Computed values

compound	symmetry	case	theory	remark	result
RuCo2NiSi8	No. 123	-	PBEsol	doubtful	density of states within about 0.4 eV of the Fermi level 0.351 states/eV per atom
TaCu	No. 187	in the unit cell of TaAl	TM	-	density of states within about 0.2 eV of the Fermi level 0.656 states/eV per atom; mean Fermi velocity 4.021 10⁵ m/s